Calculated properties

Crystal	Space group	Method	Linear spin-splitting coefficient at the conduction band minimum (r2SCAN) [eV Å]	Rashba-like share of the spin pattern at the bottom of the conduction band (r2SCAN meta-GGA) [%]	Valley splitting Δ_v of the valence band edge at the r²SCAN level [meV]
ordered CdTe₀.₅Se₀.₅	No. 115	r2SCAN with spin-orbit coupling	0.02	0.00	0.000
Sr₃GeO	No. 62	r2SCAN with spin-orbit coupling	0.00	0.00	0.000